Crystal	Symmetry	Method	Result
Ba2TiO4	P21/c	r²SCAN	Ba root mean square displacement (1D RMSD) at 298 K 0.097 Å; Ti root mean square displacement (1D RMSD) at 298 K 0.079 Å; O root mean square displacement (1D RMSD) at 298 K 0.121 Å
Ag3 S3 Y1	R-3, #148	r²SCAN	Ag root mean square displacement (1D RMSD) at 298 K 0.208 Å; Y root mean square displacement (1D RMSD) at 298 K 0.113 Å; S root mean square displacement (1D RMSD) at 298 K 0.123 Å